First-principles data

ferroelectric o-phase (Pca21) Hf0.5Zr0.5O2 (001) layer between two grounded Ti-terminated TiN (111) contacts, 8 cation planes thick, ordered alloy, at +1% biaxial strain, rock-salt TiN strained to fit the film, abrupt single-domain model, polarization counted from cubic fluorite, planes counted from the interface that the polarization points away from by r2SCAN+rVV10 (remark: not checked against measurements) → average atoms-in-molecules (AIM) charge per cation in cation layer 1 2.19 e, average atoms-in-molecules (AIM) charge per cation in cation layer 2 2.67 e, average atoms-in-molecules (AIM) charge per cation in cation layer 3 2.67 e, average atoms-in-molecules (AIM) charge per cation in cation layer 4 2.67 e, average atoms-in-molecules (AIM) charge per cation in cation layer 5 2.67 e, average atoms-in-molecules (AIM) charge per cation in cation layer 6 2.67 e
amorphous Ga2O3, Ga atom (bonded to 6 O; 2.61 Å from the defect) at interstitial H (charge -1; as a hydroxyl; nearest metals Ga at 2.4 Å, Ga at 2.6 Å, Ga at 2.8 Å, Ga at 2.8 Å and Ga at 2.9 Å) by r²SCAN (remark: not checked against measurements; a learned potential made the glass; metals trap two of the electrons; without the cell's charged background, about 0.2 eV higher per unit of positive charge; with the core hole its sign may differ) → initial-state Ga 1s core-level binding energy shift relative to the Ga average in the defect-free film -0.32 eV, initial-state Ga 1s core-level binding energy shift relative to the same atom in the defect-free structure 0.18 eV
α-cristobalite SiO2(101) with 4.9 single silanols per nm², reaction O-H* + WCl6 → O-WCl5* + HCl (first ligand exchange), 1.63 nm² cell by rev-vdW-DF2//r2SCAN+rVV10 (remark: r2SCAN+rVV10 missed its lab check on barriers; a lower path may exist) → activation energy Ea measured from the adsorbed state 0.84 eV, transition state energy ETS referenced to the non-interacting reactants 0.37 eV, ΔE‡_rev (adsorbed products → TS) 1.09 eV, overall ΔE‡ including the desorption step (greatest rise from any state to any that follows it) 0.84 eV
amorphous In-Ga-Zn-O (In:Ga:Zn = 3:1:2), O atom (bonded to 1 In, 1 Ga and 1 Zn; 3.43 Å from the defect) at an O vacancy with one H 4.4 Å away (charge -1; as H on metal; the missing O was bonded to 3 In; the metals nearest to the vacant site are In at 1.5 Å, In at 2.2 Å, Ga at 2.5 Å, In at 2.7 Å and In at 3.5 Å) by r²SCAN (remark: such values missed their lab check; a learned potential made the glass; it may ionize in a larger cell; metals trap two of the electrons, and in HSE06 such forms are almost never as stable as charge +1; includes a lasting rearrangement of the glass) → oxygen-17 quadrupolar coupling C_Q 3.05 MHz, quadrupolar asymmetry 0.73